Ga0.933B0.067P (P63mc), random alloy by r2SCAN → mean nearest-neighbor Ga–P bond distance 2.36 Å, mean nearest-neighbor B–P bond distance 2.07 Å
MgTe$_{1-x}$Se$_{x}$ (x = 0.756) (F$\bar{4}$3m), random substitutional alloy by r2SCAN+rVV10 → mean nearest-neighbor Mg–Te bond distance 2.75 Å, mean nearest-neighbor Mg–Se bond distance 2.58 Å
Al3.778B0.222C3 (R-3m), random alloy by r2SCAN → mean nearest-neighbor Al–C bond distance 2.06 Å, mean nearest-neighbor B–C bond distance 2.06 Å
Fe$_{x}$Nb$_{1-x}$B (x = 0.733) (Cmcm), random substitutional alloy by r2SCAN → mean nearest-neighbor Fe–B bond distance 2.25 Å, mean nearest-neighbor Nb–B bond distance 2.32 Å
AgIn$_{x}$As$_{1-x}$Se$_{2}$ (x = 0.75) (R$\bar{3}$m), random substitutional alloy by r2SCAN → mean nearest-neighbor In–Se bond distance 2.79 Å, mean nearest-neighbor As–Se bond distance 2.76 Å
La$_{x}$Bi$_{1-x}$VO$_{4}$ (x = 0.625) (I4$_{1}$/amd), random substitutional alloy by r2SCAN → mean nearest-neighbor La–O bond distance 2.51 Å, mean nearest-neighbor Bi–O bond distance 2.46 Å
V$_{x}$Ti$_{1-x}$O$_{2}$ (x = 0.25) (C2/m), random substitutional alloy by r2SCAN+U → mean nearest-neighbor V–O bond distance 1.92 Å, mean nearest-neighbor Ti–O bond distance 1.95 Å
CdS0.5Se0.5 (P63mc), random alloy by r2SCAN+rVV10 → mean nearest-neighbor Cd–S bond distance 2.54 Å, mean nearest-neighbor Cd–Se bond distance 2.63 Å
Ga$_{x}$Cu$_{1-x}$N (x = 0.938) (P6$_{3}$mc), random substitutional alloy by r2SCAN → mean nearest-neighbor Ga–N bond distance 1.95 Å, mean nearest-neighbor Cu–N bond distance 1.97 Å
Lu$_{2}$Ru$_{1.25}$Ti$_{0.75}$O$_{7}$ (Fd$\bar{3}$m), random substitutional alloy by r2SCAN → mean nearest-neighbor Ru–O bond distance 1.99 Å, mean nearest-neighbor Ti–O bond distance 1.96 Å
Ni$_{x}$Zn$_{1-x}$TiO$_{3}$ (x = 0.875) (R$\bar{3}$), random substitutional alloy by r2SCAN+U → mean nearest-neighbor Ni–O bond distance 2.08 Å, mean nearest-neighbor Zn–O bond distance 2.11 Å
GaN0.933Sb0.067 (F-43m), random alloy by r2SCAN → mean nearest-neighbor Ga–N bond distance 1.97 Å, mean nearest-neighbor Ga–Sb bond distance 2.40 Å
Ba$_{x}$Sr$_{1-x}$Cu$_{2}$O$_{2}$ (x = 0.625) (I4$_{1}$/amd), random substitutional alloy by r2SCAN → mean nearest-neighbor Ba–O bond distance 2.79 Å, mean nearest-neighbor Sr–O bond distance 2.63 Å
Ti$_{1.5}$Mn$_{1.5}$AlC (Pm$\bar{3}$m), random substitutional alloy by r2SCAN → mean nearest-neighbor Ti–C bond distance 2.08 Å, mean nearest-neighbor Mn–C bond distance 2.01 Å
Sc$_{x}$La$_{1-x}$Pd$_{3}$ (x = 0.5) (Pm$\bar{3}$m), random substitutional alloy by r2SCAN → mean nearest-neighbor Sc–Pd bond distance 2.84 Å, mean nearest-neighbor La–Pd bond distance 2.94 Å
Ga$_{x}$Ru$_{1-x}$Sb (x = 0.733) (F$\bar{4}$3m), random substitutional alloy by r2SCAN+rVV10 → mean nearest-neighbor Ga–Sb bond distance 2.65 Å, mean nearest-neighbor Ru–Sb bond distance 2.53 Å
Ba$_{x}$Ca$_{1-x}$WO$_{4}$ (x = 0.35) (C2/c), random substitutional alloy by r2SCAN → mean nearest-neighbor Ba–O bond distance 2.70 Å, mean nearest-neighbor Ca–O bond distance 2.50 Å
LaV0.125Y0.875O3 (Pnma), random alloy by r2SCAN+U → mean nearest-neighbor V–O bond distance 2.09 Å, mean nearest-neighbor Y–O bond distance 2.26 Å
La$_{x}$Y$_{1-x}$VO$_{3}$ (x = 0.125) (Pnma), random substitutional alloy by r2SCAN+U → mean nearest-neighbor La–O bond distance 2.53 Å, mean nearest-neighbor Y–O bond distance 2.43 Å
Cu$_{2}$ZnGe$_{0.375}$Sn$_{0.625}$S$_{4}$ (I$\bar{4}$2m), random substitutional alloy by r2SCAN → mean nearest-neighbor Ge–S bond distance 2.27 Å, mean nearest-neighbor Sn–S bond distance 2.43 Å
Ti$_{x}$Mn$_{1-x}$B$_{2}$ (x = 0.25) (P6/mmm), random substitutional alloy by r2SCAN → mean nearest-neighbor Ti–B bond distance 2.34 Å, mean nearest-neighbor Mn–B bond distance 2.32 Å
YV$_{x}$Co$_{1-x}$O$_{3}$ (x = 0.5) (Pnma), random substitutional alloy by r2SCAN+U → mean nearest-neighbor V–O bond distance 1.97 Å, mean nearest-neighbor Co–O bond distance 2.01 Å
Gd$_{x}$Ca$_{1-x}$TiO$_{3}$ (x = 0.25) (Pnma), random substitutional alloy by r2SCAN+U → mean nearest-neighbor Gd–O bond distance 2.46 Å, mean nearest-neighbor Ca–O bond distance 2.51 Å
(Y$_{x}$Sc$_{1-x}$)$_{2}$Si$_{2}$O$_{7}$ (x = 0.9) (C2/m), random substitutional alloy by r2SCAN → mean nearest-neighbor Y–O bond distance 2.27 Å, mean nearest-neighbor Sc–O bond distance 2.15 Å